Relaxed structures from a DFT study of interstitial N at the coincidence interface of Si-terminated CoSi2(111) with bcc Ta(110)

They can include metastable forms and reference structures, such as a clean host or a free molecule. Learned potentials proposed many of the starting structures, and made any amorphous part.

A slab (Co40NSi80Ta64), relaxed in r2SCAN with the first 46 atoms held:
185
Lattice="-7.5171 6.51 0 -11.2757 -6.51 0 0 0 32.52" pbc="T T F"
Ta -9.664 -2.753 13.342
Ta -4.026 0.502 13.342
Ta -9.884 -5.532 13.446
Ta -7.089 -3.872 13.446
Ta -4.246 -2.277 13.446
Ta -1.451 -0.617 13.446
Ta -12.078 1.443 13.362
Ta -6.44 4.698 13.362
Ta -12.563 -4.245 13.474
Ta -12.2 -1.425 13.501
Ta -6.924 -0.99 13.474
Ta -14.822 -0.315 13.495
Ta -9.559 0.113 13.534
Ta -6.562 1.83 13.501
Ta -9.183 2.94 13.495
Ta -3.922 3.368 13.534
Si -11.538 -5.493 15.456
Si -13.61 -2.161 15.462
Si -5.9 -2.238 15.456
Si -7.972 1.094 15.462
Si -15.421 1.192 15.481
Si -9.783 4.447 15.481
Si -9.727 -1.806 15.61
Si -11.273 0.977 15.641
Si -4.089 1.449 15.61
Si -5.635 4.232 15.641
Co -11.519 -3.186 15.871
Co -13.409 0.112 15.93
Co -5.881 0.069 15.871
Co -7.771 3.367 15.93
Co -7.893 -3.146 15.977
Co -2.255 0.109 15.977
Co -17.198 -0.037 16.06
Co -11.56 3.218 16.06
Co -9.548 0.086 16.647
Co -3.91 3.341 16.647
Si -13.279 -4.304 16.847
Si -7.641 -1.049 16.847
Si -9.732 -4.263 16.88
Si -4.094 -1.008 16.88
Si -13.495 2.228 16.899
Si -7.856 5.483 16.899
Si -11.634 -1.023 17.003
Si -15.302 -0.924 17.036
Si -5.996 2.232 17.003
Si -9.663 2.331 17.036
Ta -11.328 -6.34 6.5
Ta -8.504 -4.713 6.5
Ta -11.088 -3.485 6.502
Ta -5.69 -3.085 6.5
Ta -13.674 -2.271 6.511
Ta -8.273 -1.862 6.5
Ta -2.866 -1.458 6.501
Ta -16.259 -1.053 6.504
Ta -10.855 -0.642 6.51
Ta -5.451 -0.23 6.502
Ta -13.435 0.574 6.503
Ta -8.036 0.984 6.511
Ta -2.635 1.393 6.5
Ta -10.621 2.201 6.504
Ta -5.218 2.613 6.509
Ta -7.797 3.829 6.503
Ta -9.916 -5.527 8.751
Ta -12.503 -4.304 8.758
Ta -7.096 -3.9 8.753
Ta -15.084 -3.084 8.772
Ta -9.684 -2.675 8.755
Ta -4.278 -2.272 8.752
Ta -12.267 -1.459 8.771
Ta -6.865 -1.049 8.758
Ta -1.458 -0.645 8.752
Ta -14.851 -0.242 8.763
Ta -9.447 0.171 8.772
Ta -4.046 0.58 8.755
Ta -12.029 1.385 8.759
Ta -6.63 1.796 8.771
Ta -9.213 3.013 8.763
Ta -6.391 4.64 8.759
Ta -11.319 -6.34 11.082
Ta -8.505 -4.711 11.08
Ta -11.114 -3.496 11.081
Ta -5.681 -3.085 11.081
Ta -13.685 -2.275 11.136
Ta -8.262 -1.864 11.09
Ta -2.867 -1.456 11.08
Ta -16.25 -1.046 11.1
Ta -10.862 -0.646 11.106
Ta -5.476 -0.241 11.081
Ta -13.452 0.56 11.088
Ta -8.047 0.981 11.135
Ta -2.624 1.391 11.09
Ta -10.612 2.209 11.1
Ta -5.224 2.608 11.105
Ta -7.814 3.815 11.088
Si -11.637 -3.136 18.393
Si -7.906 -3.138 18.376
Si -17.288 0.11 18.432
Si -13.533 0.14 18.446
Si -5.994 0.128 18.391
Si -2.273 0.119 18.384
Si -11.652 3.365 18.423
Si -7.888 3.398 18.438
Si -9.89 0.177 18.768
Si -4.248 3.431 18.777
Co -13.564 -4.185 19.092
Co -7.928 -0.923 19.068
Co -9.792 -4.218 19.152
Co -4.163 -0.964 19.158
Co -13.564 2.317 19.179
Co -7.921 5.567 19.172
Co -11.727 -0.995 19.259
Co -15.419 -0.897 19.308
Co -6.089 2.269 19.264
Co -9.78 2.363 19.292
Si -11.685 -5.285 19.963
Si -9.79 -2.077 19.97
Si -6.039 -2.031 19.973
Si -11.719 1.247 20.017
Si -7.922 1.22 20.041
Si -4.152 1.191 19.995
Si -15.438 1.259 20.014
Si -9.793 4.527 19.993
Si -13.565 -2.052 20.062
Si -6.082 4.502 20.052
Si -7.901 -0.969 21.367
Si -13.558 -4.205 21.482
Si -9.788 -4.22 21.496
Si -11.706 -0.98 21.543
Si -4.168 -0.943 21.495
Si -13.575 2.311 21.509
Si -7.934 5.587 21.519
Si -15.47 -0.98 21.608
Si -9.796 2.328 21.558
Si -6.07 2.295 21.563
Co -11.678 -5.261 22.266
Co -13.57 -2.066 22.343
Co -9.746 -2.033 22.263
Co -6.074 -2.016 22.324
Co -15.434 1.193 22.318
Co -11.713 1.23 22.296
Co -7.937 1.151 22.328
Co -4.15 1.237 22.287
Co -9.813 4.503 22.284
Co -6.093 4.453 22.347
Si -7.905 -3.215 23.047
Si -9.88 0.142 22.965
Si -11.683 -3.122 23.078
Si -17.342 0.138 23.092
Si -13.584 0.104 23.108
Si -5.961 0.16 23.055
Si -2.279 0.18 23.068
Si -11.673 3.413 23.079
Si -7.969 3.39 23.097
Si -4.195 3.385 23.127
Co -7.999 -0.935 23.784
Si -9.823 -2.167 24.511
Si -11.729 1.242 24.523
Si -9.818 4.604 24.544
Si -11.695 -5.231 24.619
Si -13.629 -2.053 24.644
Si -4.235 1.204 24.631
Si -7.866 1.288 24.555
Si -5.863 -2.128 24.663
Si -15.399 1.23 24.655
Si -6.154 4.445 24.667
Co -7.892 -2.994 25.346
Co -11.642 -2.979 25.414
Co -6.195 0.042 25.353
Co -17.32 0.142 25.369
Co -13.444 0.137 25.425
Co -2.316 0.201 25.354
Co -11.437 3.265 25.445
Co -4.261 3.369 25.406
Co -8.191 3.274 25.457
Si -9.768 -4.198 26.03
Si -13.539 -4.142 26.044
Si -15.413 -0.932 26.028
Si -7.945 5.566 26.037
Si -4.19 -0.938 26.059
Si -11.382 -0.797 26.08
Si -13.543 2.331 26.075
Si -6.116 2.271 26.074
Si -8.237 -0.818 26.171
Si -9.818 1.806 26.166
N -9.813 0.052 26.549

A slab (Co40Si80Ta64), relaxed in r2SCAN with the first 46 atoms held:
184
Lattice="-7.5171 6.51 0 -11.2757 -6.51 0 0 0 32.52" pbc="T T F"
Ta -9.664 -2.753 13.342
Ta -4.026 0.502 13.342
Ta -9.884 -5.532 13.446
Ta -7.089 -3.872 13.446
Ta -4.246 -2.277 13.446
Ta -1.451 -0.617 13.446
Ta -12.078 1.443 13.362
Ta -6.44 4.698 13.362
Ta -12.563 -4.245 13.474
Ta -12.2 -1.425 13.501
Ta -6.924 -0.99 13.474
Ta -14.822 -0.315 13.495
Ta -9.559 0.113 13.534
Ta -6.562 1.83 13.501
Ta -9.183 2.94 13.495
Ta -3.922 3.368 13.534
Si -11.538 -5.493 15.456
Si -13.61 -2.161 15.462
Si -5.9 -2.238 15.456
Si -7.972 1.094 15.462
Si -15.421 1.192 15.481
Si -9.783 4.447 15.481
Si -9.727 -1.806 15.61
Si -11.273 0.977 15.641
Si -4.089 1.449 15.61
Si -5.635 4.232 15.641
Co -11.519 -3.186 15.871
Co -13.409 0.112 15.93
Co -5.881 0.069 15.871
Co -7.771 3.367 15.93
Co -7.893 -3.146 15.977
Co -2.255 0.109 15.977
Co -17.198 -0.037 16.06
Co -11.56 3.218 16.06
Co -9.548 0.086 16.647
Co -3.91 3.341 16.647
Si -13.279 -4.304 16.847
Si -7.641 -1.049 16.847
Si -9.732 -4.263 16.88
Si -4.094 -1.008 16.88
Si -13.495 2.228 16.899
Si -7.856 5.483 16.899
Si -11.634 -1.023 17.003
Si -15.302 -0.924 17.036
Si -5.996 2.232 17.003
Si -9.663 2.331 17.036
Ta -11.328 -6.34 6.5
Ta -8.504 -4.713 6.5
Ta -11.089 -3.485 6.502
Ta -5.69 -3.086 6.5
Ta -13.674 -2.271 6.51
Ta -8.273 -1.863 6.5
Ta -2.866 -1.458 6.5
Ta -16.259 -1.054 6.504
Ta -10.856 -0.642 6.51
Ta -5.451 -0.23 6.502
Ta -13.435 0.574 6.503
Ta -8.036 0.984 6.511
Ta -2.635 1.392 6.5
Ta -10.621 2.201 6.504
Ta -5.218 2.613 6.509
Ta -7.797 3.829 6.503
Ta -9.916 -5.527 8.751
Ta -12.503 -4.304 8.758
Ta -7.096 -3.9 8.752
Ta -15.084 -3.085 8.772
Ta -9.684 -2.675 8.755
Ta -4.278 -2.272 8.751
Ta -12.268 -1.459 8.771
Ta -6.865 -1.05 8.758
Ta -1.458 -0.645 8.752
Ta -14.851 -0.242 8.763
Ta -9.447 0.17 8.772
Ta -4.046 0.58 8.755
Ta -12.029 1.385 8.759
Ta -6.629 1.796 8.771
Ta -9.213 3.013 8.763
Ta -6.391 4.64 8.759
Ta -11.319 -6.34 11.081
Ta -8.505 -4.711 11.08
Ta -11.114 -3.497 11.081
Ta -5.681 -3.085 11.081
Ta -13.685 -2.275 11.135
Ta -8.262 -1.864 11.09
Ta -2.867 -1.456 11.08
Ta -16.25 -1.046 11.1
Ta -10.862 -0.646 11.106
Ta -5.476 -0.241 11.081
Ta -13.452 0.56 11.087
Ta -8.047 0.98 11.136
Ta -2.624 1.391 11.09
Ta -10.611 2.209 11.1
Ta -5.224 2.608 11.105
Ta -7.814 3.814 11.088
Si -11.64 -3.127 18.392
Si -7.905 -3.132 18.378
Si -17.294 0.118 18.432
Si -13.527 0.144 18.443
Si -5.998 0.126 18.391
Si -2.278 0.119 18.384
Si -11.647 3.364 18.425
Si -7.892 3.397 18.437
Si -9.894 0.191 18.772
Si -4.255 3.428 18.774
Co -13.569 -4.179 19.08
Co -7.941 -0.915 19.061
Co -9.796 -4.202 19.156
Co -4.167 -0.967 19.156
Co -13.557 2.319 19.182
Co -7.928 5.567 19.166
Co -11.724 -0.986 19.264
Co -15.419 -0.891 19.291
Co -6.098 2.263 19.267
Co -9.78 2.367 19.305
Si -11.69 -5.285 19.949
Si -9.797 -2.064 19.995
Si -13.566 -2.049 20.048
Si -6.055 -2.025 19.959
Si -4.15 1.186 19.983
Si -15.437 1.267 19.99
Si -11.719 1.251 20.046
Si -9.798 4.529 20.003
Si -6.082 4.505 20.026
Si -7.928 1.221 20.071
Si -7.928 -0.952 21.371
Si -13.545 -4.203 21.467
Si -9.804 -4.198 21.498
Si -4.168 -0.954 21.497
Si -13.571 2.313 21.526
Si -7.934 5.567 21.516
Si -15.447 -0.979 21.587
Si -11.696 -0.966 21.552
Si -9.792 2.317 21.58
Si -6.069 2.281 21.566
Co -11.682 -5.273 22.248
Co -13.554 -2.06 22.319
Co -9.753 -1.999 22.309
Co -6.113 -1.993 22.288
Co -15.452 1.196 22.275
Co -11.698 1.226 22.338
Co -4.126 1.23 22.262
Co -6.068 4.45 22.302
Co -9.814 4.482 22.3
Co -7.945 1.14 22.373
Si -7.935 -3.208 23.035
Si -9.879 0.158 23.027
Si -5.955 0.178 23.042
Si -11.667 -3.127 23.078
Si -17.343 0.124 23.06
Si -13.587 0.124 23.083
Si -2.276 0.148 23.068
Si -11.711 3.413 23.065
Si -7.934 3.376 23.09
Si -4.172 3.38 23.092
Co -7.992 -0.927 23.866
Si -11.689 -5.282 24.578
Si -5.971 -2.083 24.601
Si -13.578 -2.038 24.608
Si -9.88 -2.047 24.613
Si -15.451 1.225 24.596
Si -4.163 1.211 24.586
Si -9.804 4.481 24.601
Si -6.06 4.459 24.604
Si -11.635 1.177 24.65
Si -7.938 1.263 24.665
Co -7.973 -3.05 25.319
Co -17.318 0.115 25.345
Co -6.096 0.109 25.321
Co -11.659 -3.104 25.396
Co -2.288 0.142 25.353
Co -13.562 0.173 25.374
Co -11.678 3.34 25.368
Co -7.932 3.36 25.4
Co -4.159 3.379 25.38
Si -9.801 -4.264 26
Si -13.543 -4.206 26.032
Si -15.433 -0.956 26.005
Si -11.801 -0.985 26.026
Si -4.164 -0.956 25.996
Si -13.629 2.336 25.985
Si -5.997 2.3 26.009
Si -9.815 2.39 26.037
Si -7.923 5.555 26.015
Si -7.638 -1.112 26.32
